{"compound": "O vacancy with added H near the interface of amorphous SiO₂ on β-Ga₂O₃(-201)", "system": "β-Ga₂O₃, 1.0 Å from interface 1", "method": "HISS", "remark": "one site in one model; the passivant doesn't stay bonded at the defect; an unsure charge correction; its depth differs with its charge; not checked against measurements", "binding energy (positive if bound) relative to a free H atom (Fermi level at the VBM of β-Ga2O3) [eV]": 6.21, "binding energy (positive if bound) relative to a free H atom (Fermi level at mid-gap of β-Ga2O3) [eV]": 3.54}
{"compound": "near-interfacial V_O defect with one H atom added, a-SiO₂ on a-InGaZnO₄, model #2", "system": "at a depth of 3.2 Å in amorphous InGaZnO₄ from interface 1", "method": "HISS", "remark": "one site in one model; the defect moves or rebonds away from this site; includes a wider rearrangement of the stack; not checked against measurements", "binding energy with respect to atomic H (positive = exothermic binding), q = +1 → +1 [eV]": 4.05}